Calculated properties

Formula, Space group, Method, DOS at EF [per eV per atom]
Ca2Ir3Ge, R-3m, r2SCAN, 0.59
monoclinic SrCa6Zn2 intermetallic, "C2/m, No. 12", r2SCAN, 0.92
monoclinic VNi2Ir2 intermetallic, "C2/m, No. 12", r2SCAN, 1.27
tetragonal ordered Zr0.5Ti1.5Cu, "P4mm, No. 99", r2SCAN, 0.49